formula & functional & remark & result \\
\hline
zinc-blende BN (110)/tetragonal CuBSe2 (101) & r2SCAN+rVV10 with HSE06 band edges & - & Ev(BN) - Ev(CuBSe2) -2.94 eV; Ec(BN) - Ec(CuBSe2) 0.51 eV \\
TiO2 (100) (P42/mnm) with a hexagonal PtSb (10-11) overlayer & r2SCAN+rVV10 & this method failed a lab check: work of separation & work of separation 0.57 J/m^2 \\